First-principles data

formula	space group	case	method	remark	result	experiment
InAlAsCl	R3m	-	optB88-vdW	-	hole conductivity effective mass (directional harmonic mean) 0.831 m_0	-
Rb$_2$Pd$_3$Te$_4$	Fddd	fixed Rb$_2$Pd$_3$Se$_4$ cell	LAK	doubtful: the gap is so narrow that the bands may be inverted	hole conductivity effective mass (directional harmonic mean) 0.527 m_0	-
GeSi$_2$N$_4$	P2$_1$/m	uniaxial strain ε = +0.8% along [001]	GGA-PBE	-	hole conductivity effective mass (directional harmonic mean) 1.178 m_0; E$_{strain}$ 0.607 meV atom⁻¹; uniaxial tensile stress (negative in compression) 2.269 GPa	-
La$_3$Ti$_2$N$_3$O$_4$	I$\bar{4}$m2	uniaxial strain ε = -0.5% along [001]	GGA-PBEsol	-	hole conductivity effective mass (directional harmonic mean) 0.554 m_0; E$_{strain}$ 0.244 meV atom⁻¹; uniaxial tensile stress (negative in compression) -1.083 GPa	-
CdZn3SSe3	R3m	+2% uniaxial strain along [1-100], other dimensions held	LDA	-	hole conductivity effective mass (directional harmonic mean) 0.236 m_0; E$_{strain}$ 2.737 meV atom⁻¹; uniaxial tensile stress (negative in compression) 2.181 GPa	-
YGa2N3	Cmcm	-	GGA-PBE	-	hole conductivity effective mass (directional harmonic mean) 0.276 m_0	-
HfTiO4	C2/m	+1.5% uniaxial strain along [010]	GGA-PBEsol	doubtful	hole conductivity effective mass (directional harmonic mean) 1.780 m_0	-
NaSb	P2$_1$/c	-	GGA-PBEsol	-	hole conductivity effective mass (directional harmonic mean) 0.586 m_0	-
TiO$_2$	Pnma	-	GLLB-SC	doubtful	hole conductivity effective mass (directional harmonic mean) 3.575 m_0	TiO2 (anatase, I41/amd): hole mass 0.8 m_e (298 K)
orthorhombic La$_2$Ti$_2$O$_7$	Cmc2$_1$	+2% equibiaxial strain in (001)	GGA-PBEsol	doubtful	hole conductivity effective mass (directional harmonic mean) 3.599 m_0	-
InSc$_2$AlO$_6$	R3	+1.5% equibiaxial strain in (0001)	LAK	-	hole conductivity effective mass (directional harmonic mean) 1.436 m_0	-
Mg$_4$ZnS$_5$	I4/m	-	GGA-PBE	doubtful	hole conductivity effective mass (directional harmonic mean) 0.892 m_0	-
LiBaGaP$_2$	I$\bar{4}$m2	uniaxial strain ε = +1% along [001]	PBE+D3	-	hole conductivity effective mass (directional harmonic mean) 0.299 m_0; E$_{strain}$ 0.510 meV atom⁻¹; uniaxial tensile stress (negative in compression) 0.814 GPa	-
RbKH$_4$N$_2$	Pm	uniaxial strain ε = +1.5% along [100]	LDA	doubtful	hole conductivity effective mass (directional harmonic mean) 1.458 m_0	-
GaAl$_3$AsSb$_3$	Cm	-1% equibiaxial strain in (100)	PBE+D3(BJ)	-	hole conductivity effective mass (directional harmonic mean) 0.150 m_0	-
W$_3$MoSe$_8$	P$\bar{6}$m2	uniaxial strain ε = +1% along [11$\bar{2}$0]	r2SCAN+rVV10	-	hole conductivity effective mass (directional harmonic mean) 0.868 m_0	-
CaAl2HfO6	P4/mmm	-	GGA-PBEsol	doubtful	hole conductivity effective mass (directional harmonic mean) 0.802 m_0	-
half-Heusler TiNiGe	-	-	TASK	-	hole conductivity effective mass (directional harmonic mean) 0.731 m_0	-
MgF2	Pa-3	at 20 GPa	r²SCAN	doubtful	hole conductivity effective mass (directional harmonic mean) 2.669 m_0	-
KBiTi$_2$O$_6$	Fm$\bar{3}$m	-	GLLB-SC	doubtful	hole conductivity effective mass (directional harmonic mean) 1.441 m_0	-
Pb$_2$ZrTiO$_6$	P4/mmm	-	LDA	-	hole conductivity effective mass (directional harmonic mean) 0.417 m_0	-
SrCaMoWO$_8$	I$\bar{4}$	-	GGA-PBE	-	hole conductivity effective mass (directional harmonic mean) 2.529 m_0	-
AlTaO4	P-4m2	-	r²SCAN	doubtful	hole conductivity effective mass (directional harmonic mean) 1.035 m_0	-
Ba2TiSnO6	P4/mmm	+2% uniaxial strain along [001]	GGA-PBEsol	doubtful	hole conductivity effective mass (directional harmonic mean) 1.102 m_0	-
GeSb2STe3	-	sheet, +1.5% uniaxial strain in its plane, at right angles to a shortest lattice vector	GLLB-SC	doubtful: the k-points may have missed a band edge, or a crossing of bands	hole conductivity effective mass (directional harmonic mean) 0.273 m_0	-
HfZrCl$_8$	P2	+2% equibiaxial strain in (100)	LDA	doubtful	hole conductivity effective mass (directional harmonic mean) 2.012 m_0	-
Al$_3$PAsSb	P3m1	-	PBE+D3	-	hole conductivity effective mass (directional harmonic mean) 0.248 m_0	-
Mg$_3$Cd$_4$HgTe$_8$	Pm	-	revPBE	-	hole conductivity effective mass (directional harmonic mean) 0.270 m_0	-
SiO2	P6322	+1.5% biaxial strain in the (11-20) plane, other dimensions held	r²SCAN	doubtful	hole conductivity effective mass (directional harmonic mean) 1.752 m_0	-
Mg$_2$Zn$_3$O$_5$	Imm2	-1.5% equibiaxial strain in (001)	LDA	doubtful	hole conductivity effective mass (directional harmonic mean) 0.786 m_0	-
InGa$_2$AlO$_6$	R3	-	PBE+D3(BJ)	-	hole conductivity effective mass (directional harmonic mean) 1.700 m_0	-
SnSiO$_4$	C2	-	vdW-DF-C09	doubtful	hole conductivity effective mass (directional harmonic mean) 4.956 m_0	-